Computed values

ωB97X-D3(BJ) gives gaseous SnF4(NHMe2) (name: (dimethylamine)tetrafluorotin) a Sn partial atomic charge (Hirshfeld) of 0.80 e, a Hirshfeld charge on each F atom of -0.29 e and a Hirshfeld charge on the dimethylamine ligand of 0.36 e.

ωB97X-D3(BJ) predicts that gaseous SnBr2⁺ (doublet, cation of: tin dibromide) has a Sn partial atomic charge (Hirshfeld) of 0.80 e, a Hirshfeld charge on each Br atom of 0.10 e, a Hirshfeld ρs(Sn) of 0.47 and a Hirshfeld spin population on each Br atom of 0.26.

ωB97X-D3(BJ) gives gaseous Sn(SH)4 (name: tetrakis(sulfanyl)tin) a Sn partial atomic charge (Hirshfeld) of 0.41 e and a Hirshfeld charge on each SH ligand of -0.10 e.

ωB97X-D3(BJ) predicts that gaseous Sn(OH)(dmamp)⁻ (doublet, rearranged, anion of: (1-dimethylamino-2-methyl-2-propoxo)(hydroxo)tin) has a Sn partial atomic charge (Hirshfeld) of -0.12 e and a Hirshfeld ρs(Sn) of 0.86.

ωB97X-D3(BJ) predicts that gaseous SnHF2 (name: difluorohydridotin) has a Sn partial atomic charge (Hirshfeld) of 0.64 e, a H partial atomic charge (Hirshfeld) of -0.04 e, a Hirshfeld charge on each F atom of -0.30 e, a Hirshfeld ρs(Sn) of 0.68, a Hirshfeld ρs(H) of 0.18 and a Hirshfeld spin population on each F atom of 0.07.

ωB97X-D3(BJ) gives gaseous SnCl2(NMe2)⁻ (singlet, anion of: dichloro(dimethylamido)tin) a Sn partial atomic charge (Hirshfeld) of 0.18 e, a Hirshfeld q_min(Cl) of -0.41 e, a highest net charge on an individual chlorine atom from Hirshfeld population analysis of -0.38 e and a Hirshfeld partial charge of the N(CH3)2 ligand of -0.40 e.

ωB97X-D3(BJ) gives gaseous Sn(iPr)(NMe2)2⁻ (singlet, anion of: bis(dimethylamido)(isopropyl)tin) a Sn partial atomic charge (Hirshfeld) of 0.14 e, a Hirshfeld charge of the iPr ligand of -0.33 e, a lowest charge on any dimethylamino ligand from Hirshfeld population analysis of -0.41 e and a highest sum of Hirshfeld atomic charges within one dimethylamido ligand of -0.40 e.

ωB97X-D3(BJ) predicts that gaseous SnClBr3 (name: tribromochlorotin) has a Sn partial atomic charge (Hirshfeld) of 0.47 e, a Cl partial atomic charge (Hirshfeld) of -0.15 e and a Hirshfeld charge on each Br atom of -0.10 e.

ωB97X-D3(BJ) gives gaseous SnCl2(NMe2)2⁻ (doublet, anion of: dichlorobis(dimethylamido)tin) a Sn partial atomic charge (Hirshfeld) of 0.41 e, a Hirshfeld charge on each Cl atom of -0.40 e, a Hirshfeld charge on each NMe2 ligand of -0.31 e, a Hirshfeld ρs(Sn) of 0.49, a Hirshfeld spin population on each Cl atom of 0.16 and a spin population on each dimethylamido group from Hirshfeld partitioning of 0.09.

ωB97X-D3(BJ) gives gaseous SnCl4(NCMe)⁺ (doublet, cation of: (acetonitrile)tetrachlorotin) a Sn partial atomic charge (Hirshfeld) of 0.63 e, a Hirshfeld q_min(Cl) of -0.07 e, a highest net charge on an individual chlorine atom from Hirshfeld population analysis of 0.09 e, a Hirshfeld charge on the acetonitrile ligand of 0.38 e, a Hirshfeld ρs(Sn) of 0.01 and a lowest Hirshfeld spin population (Nα − Nβ) on one Cl atom of 0.00.

ωB97X-D3(BJ) predicts that gaseous SnMeCl3⁻ (doublet, anion of: trichloro(methyl)tin) has a Sn partial atomic charge (Hirshfeld) of 0.34 e, a Hirshfeld charge of the methyl ligand of -0.19 e, a Hirshfeld charge on each Cl atom of -0.38 e, a Hirshfeld ρs(Sn) of 0.47, a sum of Hirshfeld atomic spin populations over the methyl ligand of 0.07 and a Hirshfeld spin population on each Cl atom of 0.15.

ωB97X-D3(BJ) gives gaseous SnMe3(OH)⁻ (doublet, anion of: hydroxotrimethyltin) (remark: the ion is at best metastable) a Sn partial atomic charge (Hirshfeld) of 0.23 e, a lowest Hirshfeld charge on a single methyl ligand of -0.30 e, a highest signed partial charge on one Me ligand (Hirshfeld partitioning) of -0.26 e, an OH group charge (Hirshfeld) of -0.41 e, a Hirshfeld ρs(Sn) of 0.54 and a lowest integrated Hirshfeld spin density on a single CH3 ligand of 0.02.

ωB97X-D3(BJ) gives gaseous SnO2 (name: tin dioxide) a Sn partial atomic charge (Hirshfeld) of 0.89 e and a Hirshfeld charge on each O atom of -0.44 e.

ωB97X-D3(BJ) predicts that gaseous SnH(CF3) (name: hydrido(trifluoromethyl)tin) has a Sn partial atomic charge (Hirshfeld) of 0.39 e, a H partial atomic charge (Hirshfeld) of -0.12 e and a Hirshfeld charge of the trifluoromethyl group of -0.27 e.

ωB97X-D3(BJ) predicts that gaseous SnHCl3 (name: trichlorohydridotin) has a Sn partial atomic charge (Hirshfeld) of 0.55 e, a H partial atomic charge (Hirshfeld) of -0.04 e and a Hirshfeld charge on each Cl atom of -0.17 e.

ωB97X-D3(BJ) gives gaseous SnH2(NMe3) (name: dihydrido(trimethylamine)tin) a Sn partial atomic charge (Hirshfeld) of 0.03 e, a charge from Hirshfeld population analysis on each terminal H bound to the central Sn of -0.16 e and a Hirshfeld charge on the trimethylamine ligand of 0.28 e.